Simulation summary

Q: What does r2SCAN+U (on a learned potential's structures, which DFT didn't relax again where its forces were small, with any size correction from that potential's own relaxations) give for tetragonal CeBi2O4S (space group P4/mmm, tetragonal)?
A: The migration barrier for O by vacancies is 0.34 eV.

Q: What does r2SCAN (on a learned potential's structures, which DFT didn't relax again where its forces were small, with any size correction from that potential's own relaxations) give for trigonal strontium magnesium niobate (Sr3MgNb2O9) (space group P-3c1, trigonal) (ion: O, by: vacancy, directions: 1)?
A: The migration barrier for O by vacancies is 0.47 eV.

Task: estimate the r2SCAN (on a learned potential's structures, which DFT didn't relax again where its forces were small, with any size correction from that potential's own relaxations) result for ZnSc2O4 (space group Fd-3m) (ion: O, by: vacancy, directions: 1).
Answer: migration barrier for O by vacancies 1.79 eV